DFT results

[rMS-RPBEl] Sc3CAs in Cmcm, neutral carbon vacancy, 30 atoms per supercell, pure elements as reference (remark: doubtful: it includes the strain energy of another functional's geometry): defect formation energy = 1.36 eV
[optB88-vdW] Hf2CrN3 in Immm, neutral boron at an interstitial site, 30 atoms per supercell, pure elements as reference (remark: doubtful: it includes the strain energy of another functional's geometry): defect formation energy = 4.17 eV
[PBEsol] W2Mo3AlN6 in P3m1, neutral tungsten vacancy (site 2 of 2), 48 atoms per supercell, pure elements as reference: defect formation energy = 1.90 eV
[PBEsol] YRhAl5 in P4/mmm, neutral aluminum vacancy (12-fold site), 56 atoms per supercell, pure elements as reference (remark: doubtful): defect formation energy = 2.19 eV
[HSE06] BaGaAlS4 in P4/nbm, neutral antisite gallium on the aluminum sublattice, 28 atoms per supercell, pure elements as reference (remark: doubtful: it includes the strain energy of another functional's geometry): defect formation energy = 1.11 eV
[r2SCAN] CaMg2PBi in P3m1, neutral bismuth vacancy, 45 atoms per supercell, pure elements as reference: defect formation energy = 2.71 eV
[r2SCAN] NiIn5 in I4/mcm, neutral indium vacancy (10-fold site), 24-atom host supercell, In-rich regime (remark: doubtful): defect formation energy = 0.46 eV
[PET-OMAD-S (machine-learned potential)] SnGe6S3Te4 in Cm, neutral sulfur vacancy (next to 3 Ge), 28 atoms per supercell, pure elements as reference: defect formation energy = 1.76 eV
[PBEsol] Ba3MnNb2O9 in P-3m1, neutral O vacancy (next to 1 Mn and 1 Nb), 30-atom cell, from the pure elements: defect formation energy = 5.42 eV
[r2SCAN] ordered CdS0.25Se0.75 in Amm2, neutral antisite selenium on the sulfur sublattice, 32 atoms per supercell, pure elements as reference: defect formation energy = 0.08 eV
[SevenNet-0 (machine-learned potential)] Cd3Hg3S5Te in P3m1, neutral Hg vacancy (site 3 of 3), 36-atom cell, from the pure elements: defect formation energy = 1.71 eV
[PET-OMat-S (machine-learned potential)] Na3GaI4 in I4/mmm, neutral antisite gallium on the sodium sublattice (site 1 of 2), 32 atoms per supercell, pure elements as reference: defect formation energy = 1.85 eV
[r2SCAN] CdZn7S6Te2 in Cm, neutral Li interstitial, 32-atom cell, from the pure elements: defect formation energy = 0.67 eV
[MACE-MPA-0 (machine-learned potential)] Al6P2AsSb3 in P3m1, neutral P-on-As antisite, 48-atom cell, from the pure elements: defect formation energy = -0.17 eV
[PBEsol] Ti9ZnIn2 in P4/mmm, neutral Ti vacancy (site 4 of 4), 24-atom cell, from the pure elements: defect formation energy = 2.14 eV
[r2SCAN] Pd3In in P63/mmc, neutral antisite indium on the palladium sublattice, 24-atom host supercell, Pd-rich regime (remark: doubtful): defect formation energy = 1.02 eV